Computed values

Compound & Case & Method & Remark & Phonon-scattering resonance frequency f$_{res}$ [THz] \\
\hline
zinc-blende SiC & point defect $\mathrm{Pt_{C}}$, charge +2 & PBEsol (partly with r2SCAN force constants) + T-matrix & not checked against measurements; the defect's scattering is probably a little low; a weak resonance can come from the cell's size; from a small supercell, whose images affect the defect strongly & 2.5 \\